Computed values

When the B_Ti defect 4.7 Å beneath the Si-terminated (111) surface of C54-TiSi$_2$ (indexed with a < b < c, B off-site after relaxation) is calculated with RPBE on rescaled rev-vdW-DF2 geometries (remark: the same calculation in rev-vdW-DF2 missed its lab check on pure metals; the clean surface is partly reconstructed; metastable, as the impurity lies lower away from the site), the B-on-Ti defect formation energy E$_f$ (chemical potentials: gas-phase BH$_3$ − 3/2 H$_2$ for B, elemental solid for Ti) is 3.85 eV.